crystal & space group & system & theory & remark & result \\
\hline
TiMo$_{2}$RuN$_{4}$(11$\bar{2}$0) & P$\bar{3}$m1 & 7.1 Å film & DFT-HSE06 & - & density of states within about 0.2 eV of the Fermi energy 0.395 states/eV per atom \\
orthorhombic BaSi$_{2}$ & - & Ti-for-Si substitution (Ti$_\text{Si}$) (site 2 of 3), 1 in 16 & EV93 & - & net spin magnetic moment per cell 2.001 Bohr magnetons; maximum spin magnetic moment on a single atom 1.012 Bohr magnetons \\
Sn$_{3}$Te & P4/mmm & I-for-Te substitution (I$_\text{Te}$), 1 in 8 & DFT-HSE06 & - & substitution energy E$_{sub}$ 0.46 eV \\
LaHfGe$_{3}$ & P6$_{3}$/mmc & - & PET-MAD-S 1.6 (machine-learned potential) & - & bulk modulus K 87 GPa \\
Au$_{4}$Ag$_{3}$Sn$_{2}$(001) & C2/m & 17.1 Å film & DFT-r2SCAN & - & calculated E$_{gap}$ 0.00 eV \\
Ba$_{3}$Al$_{5}$ & P6$_{3}$/mmc & neutral Ba vacancy defect (Vac$_\text{Ba}$) (14-fold site), 32-atom cell, Al-rich & MACE-MPA-0 (machine-learned potential) & - & formation enthalpy 1.41 eV \\
Nb$_{4}$CrN$_{5}$(110) & I4/m & 9.7 Å film & r²SCAN+rVV10 & - & electron work function 3.48 eV \\
Sn$_{4}$Ge$_{3}$Si$_{5}$ & Pm & neutral Ge vacancy defect (Vac$_\text{Ge}$) (site 2 of 3), 24-atom cell, from the pure elements & DFT-r2SCAN & doubtful & formation enthalpy 1.96 eV \\